DFT results

bixbyite In2O3 [Ia-3], Zn on In's site, C2-symmetric In site, charge -1, no free-carrier scattering, 1e20 defects/cm³
functional: r2SCAN + T-matrix and Boltzmann transport
remark: this method missed its lab check on dopants that give free carriers; the defect's scattering is probably a little low
200 K lattice thermal conductivity: 21.7 W/m-K
400 K lattice thermal conductivity: 9.37 W/m-K
600 K lattice thermal conductivity: 6.22 W/m-K

rhombohedral IGZO (ZnInGaO4) [R3m, no. 160], cobalt-for-gallium substitution, ordered model, neutral, 2 unpaired electrons, 1e20 defects/cm³, averaged over directions
functional: PBEsol (partly with r2SCAN force constants) + T-matrix and Boltzmann transport
remark: the same calculation in r2SCAN missed its lab check; leaves out scattering by the defect's spin or reorientation; the real, disordered material conducts heat much less well
200 K lattice thermal conductivity: 39.5 W/m-K
400 K lattice thermal conductivity: 15.9 W/m-K
600 K lattice thermal conductivity: 9.89 W/m-K

monoclinic zirconium(IV) oxide [P21/c, no. 14], fluorine-for-oxygen substitution, threefold O site, charge +1, no free-carrier scattering, 1e20 defects/cm³, averaged over directions
functional: PBEsol (partly with r2SCAN force constants) + T-matrix and Boltzmann transport
remark: the same calculation in r2SCAN missed its lab check on dopants that give free carriers; the defect's scattering is probably a little low; the host's anharmonic force constants fit less well than usual
200 K lattice thermal conductivity: 16.7 W/m-K
400 K lattice thermal conductivity: 7.72 W/m-K
600 K lattice thermal conductivity: 5.30 W/m-K

4H-carborundum [P63mc, no. 186], zirconium-for-silicon substitution, 4H polytype, quasi-cubic (k) Si site, neutral, 1e20 defects/cm³, averaged over directions
functional: PBEsol (partly with r2SCAN force constants) + T-matrix and Boltzmann transport
remark: the same calculation in r2SCAN missed its lab check; from a small supercell, whose images affect the defect strongly
200 K lattice thermal conductivity: 239 W/m-K
400 K lattice thermal conductivity: 118 W/m-K
600 K lattice thermal conductivity: 82.3 W/m-K

cubic boron monoarsenide, interstitial magnesium atom, charge +2, no free-carrier scattering, 1e20 defects/cm³
functional: PBEsol (partly with r2SCAN force constants) + T-matrix and Boltzmann transport
remark: the same calculation in r2SCAN missed its lab check on dopants that give free carriers; from a small supercell, whose images affect the defect strongly
200 K lattice thermal conductivity: 244 W/m-K
400 K lattice thermal conductivity: 134 W/m-K
600 K lattice thermal conductivity: 102 W/m-K

ZB gallium monoarsenide, fluorine-for-arsenic substitution, neutral, F relaxed off the site, like an interstitial beside a vacancy, 1e20 defects/cm³
functional: PBEsol (partly with r2SCAN force constants) + T-matrix and Boltzmann transport
remark: the same calculation in r2SCAN missed its lab check
200 K lattice thermal conductivity: 22.4 W/m-K
400 K lattice thermal conductivity: 13.6 W/m-K
600 K lattice thermal conductivity: 9.84 W/m-K

wurtzite AlN [P63mc], Gd on Al's site, neutral, 1e20 defects/cm³, averaged over directions
functional: r2SCAN + T-matrix and Boltzmann transport
remark: this method missed its lab check
200 K lattice thermal conductivity: 142 W/m-K
400 K lattice thermal conductivity: 93.8 W/m-K
600 K lattice thermal conductivity: 69.8 W/m-K

cubic diamond (carbon), interstitial boron atom, neutral, 1 unpaired electron, 1e20 defects/cm³
functional: PBEsol (partly with r2SCAN force constants) + T-matrix and Boltzmann transport
remark: the same calculation in r2SCAN missed its lab check; leaves out scattering by the defect's spin or reorientation; from a small supercell, whose images affect the defect strongly
200 K lattice thermal conductivity: 1220 W/m-K
400 K lattice thermal conductivity: 510 W/m-K
600 K lattice thermal conductivity: 420 W/m-K

alpha-aluminum(III) oxide [R-3c, no. 167], indium-for-aluminum substitution, neutral, 1e20 defects/cm³, averaged over directions
functional: PBEsol (partly with r2SCAN force constants) + T-matrix and Boltzmann transport
remark: the same calculation in r2SCAN missed its lab check
200 K lattice thermal conductivity: 43.7 W/m-K
400 K lattice thermal conductivity: 20.3 W/m-K
600 K lattice thermal conductivity: 13.8 W/m-K

β-Si3N4 [P63/m], Zr on Si's site, neutral, 1e20 defects/cm³, averaged over directions
functional: PBEsol (partly with r2SCAN force constants) + T-matrix and Boltzmann transport
remark: the same calculation in r2SCAN missed its lab check; may not be converged in the phonon mesh; this method makes the pure crystal's conductivity far too high
200 K lattice thermal conductivity: 75.4 W/m-K
400 K lattice thermal conductivity: 47.1 W/m-K
600 K lattice thermal conductivity: 35.0 W/m-K

B3 aluminium arsenide, cobalt-for-aluminum substitution, charge -1, 3 unpaired electrons, no free-carrier scattering, 1e20 defects/cm³
functional: PBEsol (partly with r2SCAN force constants) + T-matrix and Boltzmann transport
remark: the same calculation in r2SCAN missed its lab check on dopants that give free carriers; the defect's scattering is probably a little low; leaves out scattering by the defect's spin or reorientation
200 K lattice thermal conductivity: 76.4 W/m-K
400 K lattice thermal conductivity: 38.0 W/m-K
600 K lattice thermal conductivity: 24.3 W/m-K

cubic magnesium monoxide (MgO) [Fm-3m, no. 225], phosphorus-for-oxygen substitution, neutral, 1 unpaired electron, 1e20 defects/cm³
functional: PBEsol (partly with r2SCAN force constants) + T-matrix and Boltzmann transport
remark: the same calculation in r2SCAN missed its lab check; leaves out scattering by the defect's spin or reorientation; the change in the bonds probably reaches beyond the atoms calculated; sensitive to a small gap between the defect's levels
200 K lattice thermal conductivity: 42.6 W/m-K
400 K lattice thermal conductivity: 25.9 W/m-K
600 K lattice thermal conductivity: 18.1 W/m-K

alpha-gallium sesquioxide, interstitial lithium atom, charge +1, no free-carrier scattering, 1e20 defects/cm³, averaged over directions
functional: HSE06 (partly with r2SCAN force constants) + T-matrix and Boltzmann transport
remark: the same calculation in r2SCAN missed its lab check on dopants that give free carriers; the defect's scattering is probably a little low
200 K lattice thermal conductivity: 22.5 W/m-K
400 K lattice thermal conductivity: 10.1 W/m-K
600 K lattice thermal conductivity: 6.71 W/m-K

BN [F-43m], interstitial Cu, charge +1, no free-carrier scattering, 1e20 defects/cm³
functional: HSE06 (partly with r2SCAN force constants) + T-matrix and Boltzmann transport
remark: the same calculation in r2SCAN missed its lab check on dopants that give free carriers; the defect's scattering is probably a little low; may not be converged in the phonon mesh; from a small supercell, whose images affect the defect strongly
200 K lattice thermal conductivity: 280 W/m-K
400 K lattice thermal conductivity: 240 W/m-K
600 K lattice thermal conductivity: 221 W/m-K

wurtzite gallium mononitride, scandium-for-gallium substitution, neutral, 1e20 defects/cm³, averaged over directions
functional: HSE06 (partly with r2SCAN force constants) + T-matrix and Boltzmann transport
remark: the same calculation in r2SCAN missed its lab check; from a small supercell, whose images affect the defect strongly
200 K lattice thermal conductivity: 267 W/m-K
400 K lattice thermal conductivity: 133 W/m-K
600 K lattice thermal conductivity: 88.6 W/m-K

zincblende indium monophosphide, beryllium-for-indium substitution, charge -1, no free-carrier scattering, 1e20 defects/cm³
functional: PBEsol (partly with r2SCAN force constants) + T-matrix and Boltzmann transport
remark: the same calculation in r2SCAN missed its lab check on dopants that give free carriers; the defect's scattering is probably a little low
200 K lattice thermal conductivity: 35.9 W/m-K
400 K lattice thermal conductivity: 19.7 W/m-K
600 K lattice thermal conductivity: 13.0 W/m-K